Simulation summary

[r²SCAN] CaPtAs in P-6m2, neutral Ca vacancy, 24-atom cell: mean radial displacement of the defect's first coordination shell (positive outward) = -0.009 angstrom, largest host-atom relaxation distance = 0.039 angstrom
[r2SCAN+D3(BJ)] Pt2SSe2Te in #6, neutral vacant selenium site (site 4 of 4), 24-atom host supercell: mean radial displacement of the defect's first coordination shell (positive outward) = 0.006 angstrom, largest host-atom relaxation distance = 0.098 angstrom
[r²SCAN] In8PAs6Sb in Cm, neutral In vacancy (site 3 of 8), 32-atom cell: mean radial displacement of the defect's first coordination shell (positive outward) = -0.188 angstrom, largest host-atom relaxation distance = 0.232 angstrom
[r²SCAN] Ba6Ag5Ga in C2/m, neutral Ag vacancy (site 1 of 3), 24-atom cell: mean radial displacement of the defect's first coordination shell (positive outward) = 0.037 angstrom, largest host-atom relaxation distance = 0.057 angstrom
[r²SCAN] Zr4CoGa in #124, neutral zirconium antisite on the gallium site, 24-atom host supercell: mean radial displacement of the defect's first coordination shell (positive outward) = 0.074 angstrom, largest host-atom relaxation distance = 0.088 angstrom
[r²SCAN] Ag5CuAl4 in #6, neutral vacant silver site (site 3 of 5), 40-atom host supercell: mean radial displacement of the defect's first coordination shell (positive outward) = -0.064 angstrom, largest host-atom relaxation distance = 0.145 angstrom
[r²SCAN] KNaHgTe2 in I-4m2, neutral K vacancy, 25-atom cell: mean radial displacement of the defect's first coordination shell (positive outward) = 0.056 angstrom, largest host-atom relaxation distance = 0.110 angstrom
[r²SCAN] TaNiSi in Pnma, neutral Ni-on-Ta antisite, 24-atom cell (remark: doubtful: the result may have an error that comes from the set-up or the analysis): mean radial displacement of the defect's first coordination shell (positive outward) = -0.015 angstrom
[r²SCAN] TaPt in #51, neutral platinum antisite on the tantalum site (site 1 of 2), 24-atom host supercell: mean radial displacement of the defect's first coordination shell (positive outward) = -0.001 angstrom, largest host-atom relaxation distance = 0.090 angstrom
[GGA-PBEsol] CuMnGaS3 in #1, neutral copper antisite on the gallium site, 36-atom host supercell: mean radial displacement of the defect's first coordination shell (positive outward) = -0.027 angstrom, largest host-atom relaxation distance = 0.087 angstrom
[r²SCAN] SnSi2Ge3 in #4, neutral tin antisite on the germanium site (next to 1 Si and 3 Sn), 24-atom host supercell: mean radial displacement of the defect's first coordination shell (positive outward) = 0.122 angstrom, largest host-atom relaxation distance = 0.164 angstrom
[r²SCAN] LaPdAuSn2 in #2, neutral lanthanum antisite on the palladium site, 30-atom host supercell: mean radial displacement of the defect's first coordination shell (positive outward) = 0.194 angstrom, largest host-atom relaxation distance = 0.927 angstrom